Simulation summary

At the r2SCAN+rVV10 level, a surface O atom (bonded to Si; accepting 2 H bonds from O; level with the adsorbate-free surface's top heavy atom) beside reacted 1,3-dimethylimidazol-2-ylidene (turned into C5H9N2 (with H from the slab, with no bond to the surface)) on 4H-SiC(0001):OH (all top Si atoms singly terminated) (at a coverage of 1.02/nm²) (remark: an idealized termination; other products may be lower) shows an interatomic distance between bonded O and Si atoms of 1.60 Å and a shortest d(H···A) of the accepted O–H···A hydrogen bonds of 1.74 Å.